Task: estimate the r²SCAN+rVV10//rev-vdW-DF2 result for the ring opening of adsorbed cyclo[C(CF3)CHC(CF3)OSiO] to SiOC(CF3)(CHC(CF3)(O))* on Ir(111) (remark: not checked against measurements).
Answer: ΔEr (each adsorbed species calculated separately) 0.15 eV

Task: estimate the harmonic transition-state theory on RPBE//rev-vdW-DF2 result for adsorbed Si3H8 → adsorbed SiH3SiHSiH3 + adsorbed H on Ni/Si-terminated NiSi(111) bearing 0.6 iPr-dad ligands per nm² (1.54 nm² cell, iPr-dad: 1,4-diisopropyl-1,4-diazabutadiene) (remark: an adsorbed state may be short-lived; getting through the layer probably has a higher barrier; no saddle, as the path falls straight to the products; the reactant is unbound in this method, so this means little).
Answer: log10(kf/s⁻¹) at 200 °C 10.8, log10(kf/s⁻¹) at 300 °C 11.0 and log10(kf/s⁻¹) at 400 °C 11.1

Q: What does HSE06-D3(BJ) on r²SCAN+rVV10 geometries give for one Ar atom on free-standing graphene with a trivacancy (remark: r2SCAN+rVV10 missed its lab check on the few such cases measured; partly strain, at r2SCAN+rVV10's lattice constant)?
A: The permeation transition-state energy relative to the gas phase is 4.65 eV.

Q: What does LAK on r²SCAN geometries give for an O atom (bonded to 3 In and 1 Zn; 3.58 Å from the defect) at interstitial H (charge -1; as a hydroxyl; nearest metals In at 2.4 Å, In at 2.7 Å, In at 2.7 Å, In at 2.8 Å and Zn at 2.8 Å) in amorphous InZnO_x (In/Zn = 2/1) (remark: such values missed their lab check; a learned potential made the glass; the structure isn't a minimum in HSE06; it may ionize in a larger cell; metals trap two of the electrons, and in HSE06 such forms are almost never as stable as charge +1)?
A: The ¹⁷O quadrupolar coupling constant C_Q is -2.69 MHz.

Q: What does HSE06 hybrid DFT give for the Ta(Hf)–Al(Hf) complex in baddeleyite-type HfO2 (charge -1, spin 1/2, about C1 symmetry, nucleus: O with 1 Al at 2.10 Å, 2 Hf at 2.15 to 2.36 Å and 1 Ta at 2.23 Å, 2.23 Å from the atom with the most spin)?
A: The a_iso(¹⁷O) is 0.49 MHz, the A_dip(¹⁷O) (A∥ = A_iso + 2A_dip) is -3.51 MHz, the ¹⁷O NQCC is 1.66 MHz, the asymmetry parameter η is 0.86, the local spin population from Voronoi analysis is 0.031 electrons and the Np↑ − Np↓ in the atom's PAW sphere is 0.006 electrons.

Q: What does DFT (PBEsol) give for a single Ta adatom at an A step (with a square microfacet) of Re(0001) (remark: the same calculation in r2SCAN+rVV10 missed its lab check on metal adatoms)?
A: The ΔE_ads at the bottom of the step, from the free atom (negative for exothermic adsorption) is -9.310 eV.

Q: What does r²SCAN ΔSCF give for the nearest metal to an H on metal at an O vacancy holding one H (charge +1) in amorphous In-Ga-Zn oxide (In:Ga:Zn = 2:1:3) (remark: not checked against measurements; a learned potential made the glass; without the cell's charged background, about 0.2 eV higher per unit of positive charge; some sites include a lasting rearrangement of the glass)?
A: The mean In 3d core-level binding-energy shift over 7 In sites (relative to the In mean in the defect-free film) is 0.18 eV, the In 3d XPS binding-energy shift from the element's average in the defect-free film (lowest of 7 sites occupied by In) is -0.24 eV, the In 3d BE shift vs. the defect-free film's In mean (highest of 7 sites occupied by In) is 0.55 eV, the relative In 3d binding energy (In mean in the defect-free film set to zero), mean across the 4 sites with 4 O + 1 H coordination is 0.29 eV, the relative In 3d binding energy (In mean in the defect-free film set to zero), mean across the 3 sites with 5 O + 1 H coordination is 0.04 eV and the mean Zn 2p core-level binding-energy shift over 10 Zn sites (relative to the Zn mean in the defect-free film) is 0.32 eV.

Q: What does HSE06-D3(BJ)//r²SCAN+rVV10 give for the reaction Si2H6(g) → SiH3* + SiH3* (dissociative adsorption; SiH3 goes to the N atom and SiH3 to the Al atom) at two bonded surface atoms (bare Al and bare N) on clean AlN(11-20) surface (1.07 nm² cell) (remark: not checked against measurements)?
A: The reactant Ead (negative for exothermic adsorption) is -2.02 eV and the reaction energy relative to the separated reactants is -2.56 eV.

Task: estimate the ωB97M-V/SMD//B3LYP-D4 result for the Si-N bond-breaking reaction in wet etching of silicon nitride by aqueous H3PO4 plus H3O⁺ (cluster model Si(NH2)F2-N(SiH3)2) (3 further explicit waters, etchant at 1 mol/L, its parts already together, associative path) (remark: this method missed its lab check; no saddle was found, so a constrained structure stands in for it).
Answer: electronic energy ΔE of the first TS (formation of the silicon-oxygen bond) with the isolated reactants as zero -56.8 kJ mol⁻¹

Task: estimate the DD-PBE0 on HSE06 geometries result for Ru(Zr) in m-ZrO2 (charge +2, spin 1, about C1 symmetry, nucleus: O with 1 Ru at 1.99 Å and 2 Zr at 2.12 to 2.13 Å, 1.99 Å from the atom with the most spin) (remark: the ground state is unsure).
Answer: a_iso(¹⁷O) -4.34 MHz, A_dip(¹⁷O) (A∥ = A_iso + 2A_dip) -4.16 MHz, ¹⁷O NQCC -6.45 MHz and local spin population from Voronoi analysis 0.041 electrons

Q: What does r²SCAN+rVV10 on r²SCAN geometries give for a single Co impurity in phosphosilicate glass at 1 P : 8 Si (charge 0, mean over cells' lowest sites) (remark: not checked against measurements; the glass is a bond-switching model)?
A: The insertion energy relative to bulk Co is 2.39 eV and the dissolution energy with respect to a free Co atom is -2.50 eV.

Q: What does binary-encounter-Bethe (BEB) theory on Hartree-Fock orbitals with an ωB97M-V threshold give for gaseous NI2 (name: nitrogen diiodide) (remark: this method missed its lab check; its ionization threshold is unsure)?
A: The peak electron-impact total ionization cross section (TICS) is 11.6 Å².

Task: estimate the HSE06 hybrid DFT result for the Na(i)–Al(Si) complex in α-quartz SiO2 (charge +1, spin 1/2, about C1 symmetry, nucleus: Si with 4 O at 1.60 to 1.62 Å, 3.57 Å from the atom with the most spin) (remark: HSE06, which gave the structure, may spread the hole too far; the isotropic part lacks core polarization).
Answer: ²⁹Si HFC Axx (principal value of smallest magnitude) 9.59 MHz, ²⁹Si hyperfine parameter A2 (principal values ordered by magnitude) 10.4 MHz and largest-magnitude principal value of the ²⁹Si hyperfine tensor 11.1 MHz

Q: What does HSE06 on r²SCAN geometries give for an In atom (neighbours O at 2.05, 2.11, 2.11, 2.11 and 2.25 Å; nearest metal Ga at 2.97 Å; 2.6 Å from the defect) at interstitial H (charge +1; as a hydroxyl; nearest metals Ga at 2.5 Å, In at 2.6 Å, Ga at 2.6 Å, In at 2.6 Å and Ga at 2.7 Å) in amorphous In-Ga oxide (In:Ga = 1:5) (remark: such values missed their lab check, which had only other elements; a learned potential made the glass)?
A: The ¹¹⁵In NMR quadrupolar coupling parameter C_Q is 197 MHz and the electric field gradient asymmetry parameter is 0.72.

Task: estimate the r²SCAN+rVV10 result for a loss peak (mostly the symmetric C-H stretch of CH3 bonded to C) in the infrared difference spectrum (after less before, reacting groups only, field normal to the surface, 20 cm-1 line width) of the step O-H* + O-ZnEt* → (O)2Zn* + C2H6 (earlier: ZnEt2 binds at O-H and loses Et as C2H6) on amorphous InGaZnO4 surface with 6.9 OH groups per nm² (1.2 nm² cell) (remark: such values missed their lab check in r2SCAN+rVV10; one small patch, and a learned potential made the glass; the product may have lower forms).
Answer: harmonic normal-mode frequency 2990 cm^-1

Task: estimate the rev-vdW-DF2 result for atomic N adsorbed on Rh(111) precovered with 2.5 Me-amd per nm² (1.57 nm² cell, Me-amd: N,N'-dimethylacetamidinate) (remark: this method missed its lab check on clean surfaces; the clean surface's cell may differ in width).
Answer: change in adsorption energy relative to the clean surface (positive = weaker binding) -0.02 eV

Q: What does optB88-vdW//rev-vdW-DF2 give for Al(CH3)2Cl on Al/Ni-terminated NiAl(110) with 22.4 preadsorbed Ni atoms per nm² (0.94 nm² cell) (remark: the same calculation in rev-vdW-DF2 missed its lab check on clean surfaces; the surface itself rearranges; the program warned about an electronic state; the layer rearranges into a higher form than its reference, and a lower one may exist)?
A: The energy of adsorption (negative = exothermic) is -2.47 eV and the change in adsorption energy relative to the clean surface (positive = weaker binding) is -1.26 eV.

Q: What does r²SCAN+rVV10 give for polar orthorhombic (Pca21) HfO2 with La on 6.25% of the cation sites and W on 3.12% of the cation sites (stress-free, one quasi-random Hf29La2WO64 cell) (remark: not checked against measurements)?
A: The bulk modulus K (VRH) is 208 GPa and the Hill-averaged shear modulus is 108 GPa.

Q: What does LC-ωPBE-D3(BJ)/SMD//B3LYP-D4 give for the Si(OH)3-OB(OH)2 + H3PO4 + H3O⁺ reaction in water (Si-O cleavage, borosilicate glass cluster model) (3 further explicit waters, etchant at 1 mol/L, its parts already together, associative path) (remark: this method missed its lab check)?
A: The Gibbs free energy barrier at 25 °C (largest rise from the reactants or any preceding minimum) is 65.5 kJ mol⁻¹ and the log10 k (Eyring, per bond, k in s⁻¹, 25 °C, 1 M preassociated etchant) is 1.3.

Q: What does HSE06 hybrid DFT give for Pt(Sn) in rutile SnO2 (net spin 1 μB at charge +1 and 0 μB at charge 0)?
A: The transition level ε(+/0) measured from the VBM is 0.82 eV and the transition level ε(+/0) measured down from the CBM is 2.04 eV.

Task: estimate the r²SCAN+rVV10 result for polar orthorhombic (Pca21) HfO2 with La on 12.5% of the cation sites and compensating vacancies on 3.12% of the O sites, with the dopants filling adjacent cation planes in turn, normal to the polar phase's b axis (stress-free, Hf28La4O62 cell, uniform polarization reversal with the polar and spacer layers swapping roles).
Answer: mean displacement of the anion sublattice relative to the cation sublattice 0.464 Å and effective anion charge averaged over the switching path -1.94 e

Task: estimate the r²SCAN on HSE06 geometries result for the Sc(Hf)–C(O) complex in ordered Hf0.5Zr0.5O2 (Pc) (polar orthorhombic phase, Hf and Zr in alternate (001) planes, charge 0, spin 1/2, on the O site with 2 Hf and 1 Zr at a mean 2.11 Å, about C1 symmetry, nucleus: O with 2 Hf at 2.13 to 2.18 Å and 2 Zr at 2.16 to 2.28 Å, 4.39 Å from the atom with the most spin) (remark: this charge is never the stable one; in a test radical the isotropic part was over 25% off the all-electron value).
Answer: a_iso(¹⁷O) -10.2 MHz and A_dip(¹⁷O) (A∥ = A_iso + 2A_dip) -3.42 MHz

Task: estimate the r²SCAN-D4/SMD//B3LYP-D4 result for W-N scission by HF2⁻ at an oxidized W nitride surface (aqueous, cluster model WO2(OH)-NHWO2OH) (3 further explicit waters, etchant at 1 mol/L, a path on which the metal first binds the new group) (remark: this method missed its lab check; the change with temperature is unreliable; the metal has fewer neighbors than in many solids, so may react far more easily than its film; the metal may hold too few waters; ωB97M-V's barriers on metals are below measured ones; forms with a further bridge, which can be much lower, were left out).
Answer: log10 of the per-bond transition state theory rate in s⁻¹ at 80 °C in 1 M etchant 9.2

Q: What does rev-vdW-DF2//r²SCAN+rVV10 give for a neutral In atom on Si's site in clean silicon (001) 2×1 surface under an equibiaxial in-plane strain of −3.0% (2.22 nm² cell) (remark: r2SCAN+rVV10 missed its lab check; may include the trapping of the dopant's carrier)?
A: The segregation energy to the first (top) atomic layer from the 9th (negative = energetically favored) is -1.26 eV, the segregation energy from layer 9 to layer 2, negative if favorable is -0.78 eV, the energy of the atom in the third layer between the dimer rows relative to the ninth layer is -0.55 eV, the ΔE_seg (L9 → L3, sub-dimer-row site), <0 favourable is -0.77 eV, the segregation energy from the ninth to the fourth atomic layer (between the dimer rows), negative if favourable is -0.36 eV and the segregation energy from the ninth to the sixth atomic layer, negative if favourable is -0.08 eV.